First-principles data

Calculations on Rb2PtF6 (space group P-3m1) with r2SCAN yield a lowest optical phonon frequency at Γ (imaginary shown as negative) of 75.87 1/cm, a direction-averaged optical dielectric constant of 2.370, an orientationally averaged refractive index in the long-wavelength limit of 1.539 and a birefringence Δn (ne − no) of -0.036. Experimentally, it has a refractive index of 1.541 (single crystal, middle principal value).
Calculations on ordered InP₀.₂₅As₀.₅Sb₀.₂₅ (space group Cm) with PET-OMat-S (machine-learned potential) (remark: without LO-TO splitting) yield a highest Γ-point phonon frequency of 283 1/cm.